First-principles data

r²SCAN predicts that an orthorhombic ScZr2N2(103) slab (Immm) has a work function of 2.9 eV.